Computed values

Formula & Space group & Case & Theory & Remark & Result \\
\hline
hexagonal C1 Si1 & P6₃mc & 4H polytype, in shear on (10-10) along [-12-10], other stresses relaxed & r2SCAN & - & elastic strain energy per atom at a shear strain of 21% 267.8 meV per atom; elastic strain energy per atom at a shear strain of 24.5% 350.5 meV per atom; elastic strain energy per atom at a shear strain of 28% 437.4 meV per atom; elastic strain energy per atom at a shear strain of 31.5% 525.1 meV per atom; elastic strain energy per atom at a shear strain of 35% 611.1 meV per atom \\
substrate-free ZrO₂ film with a thickness of 6 cation layers, cut parallel to the (010) plane of the polar Pca21 crystal & - & polar axis c, 2×1 cell, bare & r²SCAN+rVV10 & not checked against measurements & mean cation–anion bond length in cation layer 1 (numbered from the surface, average of the two faces) 2.069 Å; mean cation–anion bond length in cation layer 2 (numbered from the surface, average of the two faces) 2.142 Å; mean cation–anion bond length in cation layer 3 (numbered from the surface, average of the two faces) 2.145 Å \\
solid Ga(BH4)(Me)2 & - & molecular crystal, space group P212121, 4 formula units per primitive cell & r²SCAN+rVV10//rev-vdW-DF2 & the same calculation in rev-vdW-DF2 missed its lab check on differences between like compounds & energy of sublimation in the static-lattice approximation 65.5 kJ mol⁻¹; molar enthalpy of sublimation at T = 298 K 59.2 kJ mol⁻¹ \\
GaN & P63mc & Ge on Ga's site at the threading screw (c-type) dislocation, Burgers vector [0001], line along [0001], lowest core structure found, one defect per 10.4 Å of line & HSE06 on r²SCAN geometries & not checked against measurements & thermodynamically stable defect charge state at the core, midgap Fermi level 1 e; ground-state charge of the defect in bulk material away from the dislocation, EF at the middle of the band gap 1 e; (+1/-1) transition level above the bulk valence band maximum for the defect at the dislocation core 2.80 eV \\
Al1 N1 & - & vacancy–H complex (V_{N}–Hᵢ), charge +1, spin 1/2, about C1 symmetry, nucleus: Al with 1 H at 1.76 Å and 3 N at 1.84 to 1.88 Å, 3.37 Å from the atom with the most spin & HSE06 & this charge is never the stable one; the isotropic part lacks core polarization & isotropic component of the aluminum-27 hyperfine interaction 20.8 MHz; b(²⁷Al) = (A∥ − A_iso)/2 2.51 MHz \\
rutile GeO₂ & - & N substituting for O (NO), charge 0, spin 1/2, about C2v symmetry, nucleus: O with 3 Ge at 1.86 to 1.91 Å, 2.89 Å from the atom with the most spin, mean of 2 alike & PBEsol on HSE06 geometries & - & ¹⁷O isotropic hyperfine coupling constant 2.26 MHz; ¹⁷O dipolar hyperfine coupling T (A∥ = a_iso + 2T) 0.28 MHz; ¹⁷O quadrupolar coupling constant CQ 7.60 MHz; ∫(ρ↑ − ρ↓) dV over the atom's Voronoi cell -0.003 electrons \\
amorphous Si3N4 with 4.3 NH2 and 4.3 NH per nm² & - & reaction NH2* + Si(nBu)(OH)3 → C4H11O3Si* + NH3 (Si(nBu)(OH)3 = butyltrihydroxysilane), 1.16 nm² cell & r²SCAN+rVV10 & one patch of a glass that a learned potential made; the slab has a lower form & dTS(H–N) of the bond formed in the reaction 1.05 Å; dTS(Si–O) of the bond formed in the reaction 2.51 Å; dTS(O–H) of the bond cleaved in the reaction 1.69 Å; lower bound on the magnitude of the imaginary vibrational frequency at the transition state 132 cm^-1 \\
gas-phase dissociative electron attachment e⁻ + MoO2(acac)2 → MoO(acac)2 + O⁻ & - & acac: acetylacetonato & ωB97M-V//ωB97X-D3(BJ) & not checked against measurements; far from the other functionals & thermochemical reaction threshold ΔE(0 K) 3.52 eV \\
Mo(110) with 8.0×10¹⁴ F/cm² on its terrace & - & etch step *MoF3 + *F → MoF4(g) (the Mo is an adatom, and takes F from the terrace), 1.12 nm² cell & r²SCAN+rVV10 & - & TS Bader partial charge on the reacting F atom -0.73 e \\
Ru(0001) (clean surface) & - & reaction RuCpEt(CO)2 → Ru(C5H5)Et(CO)* + CO* (RuCpEt(CO)2 = dicarbonyl(cyclopentadienyl)(ethyl)ruthenium) at a full inhibitor layer of acetic acid (bound by AcOH → C2H3O2* + ½ H2; 7.6 per nm²), less one molecule per cell,, 1.57 nm² cell & r²SCAN+rVV10 & not checked against measurements; a structure isn't fully relaxed; from a constrained structure, not a true saddle & apparent barrier (transition state vs. separated reactants) 1.94 eV; activation barrier relative to the adsorbed state 2.45 eV; shift of the transition-state energy by the inhibitor, inhibited less uninhibited surface, each at its best site 5.11 eV \\
amorphous SiO2 with 4.1 OH per nm² & - & butylsilane adsorbed, 1.45 nm² cell, gas at 10 Pa & transition-state theory on r²SCAN+rVV10 & not checked against measurements; one patch of a glass that a learned potential made; the slab has a lower form & log10 of the fractional coverage of physisorbed or chemisorbed intact molecules in equilibrium with the gas at 250 °C, not counting reactions -7.2 \\
elementary step CHCHCCHC* + * → CHCCHC* + CH* on Ni(111) & - & - & RPBE//rev-vdW-DF2 & the barrier may be too low, as DFT didn't follow the whole path & ETS − EIS, with the adsorbed reactant as initial state 1.26 eV \\